First-principles data

Within DFT (r2SCAN), an O vacancy near the SiO2/Si(001) interface (model 3) (0.9 Å into the Si from interface 1, total charge 0, reaction: Si-Si + H2O → Si-OH + H-Si) (remark: one path at one site in one model; the bonds that change differ from those named; the reactants have a lower arrangement; not checked against measurements) is found to have an Ea (forward) of 0.34 eV and a total-energy change from initial to final state of -1.12 eV. Within HISS, the AsGaIn≡As• defect near the interface of Al2O3 on As-ended In0.5Ga0.5As(001) (1.4 Å into the In0.5Ga0.5As from interface 2, the lower As-terminated (001) face of In0.5Ga0.5As against Al2O3, total charge 0, reaction: among the atoms of As-Cl + H2O, a step that breaks As-Cl, Al-O, Al-O and O-H and forms As-O, O-H, O-Al, Al-Cl and Al-O) (remark: one path at one site in one model; a more direct path may be much lower; an end point may not be fully relaxed; more than one step, with one saddle converged; the path dips below its start; not checked against measurements) is found to have an Ea (forward) of 1.87 eV. Within hybrid DFT (HSE06), V_O near the interfaces of SiO2 on polar-terminated GaN (6.1 Å into the amorphous SiO2 from interface 1, the Ga face, (0001), of GaN against SiO2, total charge +1, reaction: Si-H-Si → Si-Si + H on a nearby anion) (remark: one path at one site in one model; more than one step, with one saddle converged; not checked against measurements) is found to have an Ea (forward) of 1.98 eV. Within hybrid DFT (HSE06), a C3≡Si• dangling bond near the SiO2/4H-SiC(1-100) interface (0.2 Å into the 4H-SiC from interface 1, total charge 0, reaction: Si• + H2O → Si-OH + H) (remark: one path at one site in one model; not checked against measurements) is found to have an Ea (forward) of 1.25 eV. an O vacancy near the interface of amorphous La2O3 on amorphous HfO2 (1.3 Å into the amorphous HfO2 from interface 1, total charge +1, reaction: H in the O vacancy → the vacancy + H on a nearby anion) was studied in hybrid DFT (HSE06) (remark: one path at one site in one model; not checked against measurements), where its Ea (forward) equals 2.53 eV. Within r²SCAN+rVV10, dangling bond on a germanium atom with two Ge and one O nearest neighbors, in the vicinity of the GeO2/Ge(001) interface (0.9 Å into the Ge from interface 1, total charge 0, reaction: among the atoms of Ge-H + HCl, a step that breaks Ge-H and O-H and forms Ge-Cl and H-H) (remark: one path at one site in one model; a more direct path may be much lower; not checked against measurements) is found to have an Ea (forward) of 1.13 eV. Within r²SCAN+rVV10, vacant O site near the boundary between non-crystalline Al2O3 and non-crystalline InGa3Zn2O8 (2.3 Å into the amorphous InGa3Zn2O8 from interface 2, total charge 0, reaction: the O vacancy + H2 → 2 H on its cations) (remark: one path at one site in one model; only one step of a longer route, starting from an intermediate; not checked against measurements) is found to have an Ea (forward) of 0.44 eV, a barrier height for the reverse reaction of 1.34 eV and a total-energy change from initial to final state of -0.90 eV. an N DB with three Ga back bonds near the SiO2/Al0.25Ga0.75N interfaces on the polar faces (0.9 Å into the Al0.25Ga0.75N from interface 2, the N face, (000-1), of Al0.25Ga0.75N against SiO2, total charge 0, reaction: N-H + H′2 → N-H′ + HH′) was studied in RPBE (remark: one path at one site in one model; not checked against measurements), where its Ea (forward) equals 2.66 eV, its barrier height for the reverse reaction equals 2.66 eV and its total-energy change from initial to final state equals 0.00 eV. an O-Al2 dangling bond near the amorphous-Al2O3/monolayer-MoS2 heterointerface (1.7 Å into the amorphous Al2O3 from interface 1, total charge 0, reaction: O-H + H′2 → O-H′ + HH′) was studied in HISS (remark: one path at one site in one model; an end point may not be fully relaxed; the path dips below its start; not checked against measurements), where its Ea (forward) equals 1.15 eV and its total-energy change from initial to final state equals -0.11 eV. dangling bond on a germanium atom with two Ge and one O nearest neighbors, in the vicinity of the Al2O3/Ge(001) interface (0.9 Å into the Ge from interface 1, the upper (001) face of Ge against Al2O3, total charge 0, reaction: Ge-H → bare Ge + H in a nearby bond) was studied in hybrid DFT (HSE06) (remark: one path at one site in one model; the bonds that change differ from those named; not checked against measurements), where its Ea (forward) equals 2.09 eV, its barrier height for the reverse reaction equals 1.52 eV and its total-energy change from initial to final state equals 0.57 eV. an O vacancy near the interface of HfO2 on Si(001) (1.1 Å into the amorphous HfO2 from interface 1, the upper (001) face of Si against HfO2, total charge 0, reaction: the O vacancy + H2 → 2 H on its cations) was studied in r²SCAN+rVV10 (remark: one path at one site in one model; the bonds that change differ from those named; more than one step, with one saddle converged; the reactants have a lower arrangement; not checked against measurements), where its Ea (forward) equals 0.55 eV. Within hybrid DFT (HSE06), an As dangling bond (back-bonded to two Ga) near the Al2O3/As-terminated GaAs(001) interface (0.7 Å into the GaAs from interface 1, the upper As-terminated (001) face of GaAs against Al2O3, total charge 0, reaction: among the atoms of As-H + H2O, a step that breaks As-H and O-H and forms As-As, Al-O and H-H) (remark: one path at one site in one model; a more direct path may be much lower; not checked against measurements) is found to have an Ea (forward) of 0.41 eV and a barrier height for the reverse reaction of 1.01 eV. a threefold-coordinated In atom (two P neighbors, one O neighbor, one dangling bond) near the HfO2/In-terminated InP(001) interface (0.9 Å into the InP from interface 2, the lower cation-terminated (001) face of InP against HfO2, total charge 0, reaction: In-H → bare In + H in a nearby bond) was studied in DFT (r2SCAN) (remark: one path at one site in one model; the bonds that change differ from those named; not checked against measurements), where its Ea (forward) equals 1.75 eV. Within hybrid DFT (HSE06), near-interface trivalent silicon (two N back bonds, one O back bond), Si4O5N2 on Si(001) (1.9 Å into the amorphous Si4O5N2 from interface 1, total charge 0, reaction: Si-H + H2S → Si-SH + H2) (remark: one path at one site in one model; an end point may not be fully relaxed; not checked against measurements) is found to have an Ea (forward) of 2.30 eV. an unsaturated bond on a Ga atom bonded to three As atoms, close to the interface of HfO2 on GaAs(110) (1.0 Å into the GaAs from interface 1, the upper (110) face of GaAs against HfO2, total charge +1, reaction: Ga-H + H in a bond of the channel → bare Ga + H2) was studied in HISS (remark: one path at one site in one model; the bonds that change differ from those named; not checked against measurements), where its Ea (forward) equals 0.74 eV, its barrier height for the reverse reaction equals 0.91 eV and its total-energy change from initial to final state equals -0.17 eV. dangling bond on a silicon atom with two Si and one O nearest neighbors, in the vicinity of the Al2O3/Si(001) interface (0.6 Å into the Si from interface 1, the upper (001) face of Si against Al2O3, total charge -1, reaction: Si-H → H in one of that atom's back bonds) was studied in DFT (r2SCAN) (remark: one path at one site in one model; a carrier stays in the bands, so the reacting atoms have another charge; the same calculation in HSE06 missed its lab check), where its Ea (forward) equals 1.98 eV, its barrier height for the reverse reaction equals 0.06 eV and its total-energy change from initial to final state equals 1.92 eV.